Benchmark for agmantinite (Ag2MnSnS4)

Density. Calculations give 4.55 g/cm³ with r2SCAN and 4.47 g/cm³ with HSE06. Experiment gives 4.574 g/cm³ (agmantinite, orthorhombic, natural mineral, from X-ray cell).